- monoclinic zirconium(IV) oxide [P21/c], (Sc_Zr–Ga_Zr) defect complex, charge -1, spin 1/2, about C1 symmetry, nucleus: O with 1 Ga at 1.92 Å and 2 Zr at 2.03 to 2.15 Å, 2.73 Å from the atom with the most spin: r2SCAN on HSE06 geometries (remark: this charge is never the stable one) nuclear quadrupole coupling constant of ¹⁷O -2.04 MHz, Voronoi atomic spin population ρ 0.029 electrons
- α-Al2O3 [R-3c], Ga on Al's site next to interstitial Cu, charge +3, spin 1, about C1 symmetry, nucleus: O with 1 Cu at 1.90 Å, 3 Al at 1.90 to 2.11 Å and 1 Ga at 2.20 Å, 1.9 Å from the atom with the most spin: DD-PBE0 on HSE06 geometries isotropic ¹⁷O hyperfine constant A_iso -19.7 MHz, A_dip(¹⁷O) (A∥ = A_iso + 2A_dip) -15.3 MHz, nuclear quadrupole coupling constant of ¹⁷O -3.57 MHz, Voronoi atomic spin population ρ 0.160 electrons
- a-Ga-Zn-O (cation ratio Ga:Zn = 1:1), O atom (bonded to 4 Zn; 2.83 Å from the defect) at an O vacancy (charge +2; the missing O was bonded to 2 Ga and 2 Zn; nearest metals Ga at 1.9 Å, Zn at 2.2 Å, Zn at 2.3 Å, Ga at 3.3 Å and Zn at 3.6 Å): DFT-r2SCAN (remark: not checked against measurements; a learned potential made the glass; includes a lasting rearrangement of the glass; without the cell's charged background, about 0.2 eV higher per unit of positive charge; with the core hole its sign may differ) O 1s binding energy shift without final-state effects, relative to the O average in the defect-free film -0.22 eV, initial-state contribution to the O 1s binding energy shift, referenced to the same atom with no defect present 0.17 eV
- alpha-cristobalite SiO2 (101) surface carrying 4.9 × 10¹⁴ single silanols/cm², band of the Si-O stretch of OH bonded to Hf and Si (one mode per cell) at the reacting site after the step O-H* + HfCl4 → O-HfCl3* + HCl, simulation cell of 1.6 nm²: r2SCAN+rVV10 (remark: the product may have lower forms) d_avg of the bonds involved in the stretching mode 1.675 Å, k_∥ (Cartesian, interatomic, along the bond) 18.7 eV/Å²
- gas-phase ligand exchange SiH2(CH3)[N(CH3)2] + SiH4 ⟶ SiH3N(CH3)2 + SiH3CH3: ωB97X-D3(BJ) reaction entropy change ΔS at 298 K and a pressure of 1 bar 17.1 J/(mol K), ΔZPVE from reactants to products 2.5 kJ mol⁻¹
- a free-standing (101) film of 8 cation layers cut from polar orthorhombic (Pca21) Hf0.5Zr0.5O2, polar axis c, Hf and Zr in alternate planes, with 1 HF taken up on each face per 37 Å² cell: HSE06 on r2SCAN+rVV10 geometries (remark: not checked against measurements; it may have no barrier to the lower form; sensitive to the arrangement of H; only metastable; the k-mesh can miss a band edge) E_vac − E_CBM(bulk) at the positive polar face 1.76 eV, χ (bulk CBM, P⁻ surface) 4.14 eV
- bare TiN (100) substrate, surface Ti atom (bonded to H and 5 N; 0.1 Å above the adsorbate-free surface's top heavy atom) beside the adsorbed product of the step BH3 → BH2* + H*, adsorption density 0.86 nm⁻²: r2SCAN ΔSCF on r2SCAN+rVV10 geometries (remark: its lab check passed, but had no case like this; the product may have lower forms) Ti 2p3/2 binding energy shift relative to the substrate peak 0.24 eV, initial-state Ti 2p3/2 chemical shift referenced to the substrate signal 0.16 eV, Ti 2p3/2 final-state shift vs. the substrate line 0.08 eV
- hexagonal lanthanum sesquioxide [P-3m1], point defect H_i, charge -1, D3d symmetry, local vibrational mode: the 3rd highest of 3, mostly of atoms other than the defect's H: DFT-r2SCAN (remark: may lie within the host's longitudinal optical band) highest single-atom kinetic energy fraction of the mode among 6 O neighbors at 2.56 Å from the defect H atom 0.13, fraction of the mode's kinetic energy on an O atom 2.56 Å from the defect's H (2nd largest fraction among 6 such atoms) 0.13, fraction of the mode's kinetic energy on an O atom 2.56 Å from the defect's H (3rd largest fraction among 6 such atoms) 0.13, mode kinetic energy fraction on the 4th largest contributor of the 6 O neighbours 2.56 Å from the defect's H 0.13, mode kinetic energy fraction on the 5th largest contributor of the 6 O neighbours 2.56 Å from the defect's H 0.09, mode kinetic energy fraction on the 6th largest contributor of the 6 O neighbours 2.56 Å from the defect's H 0.09